DFT results

Zn at the Σ11 (332)[1-10] symmetric tilt grain boundary in fcc Cu, substituting for Cu, 0.83 solute atoms per nm² | DFT (r2SCAN) | minimum Zn-Cu internuclear distance: 2.52 Å | QTAIM (Bader) atomic charge of the Zn solute: 0.27 e | Δδn (normal expansion, relative to clean GB): 0.01 Å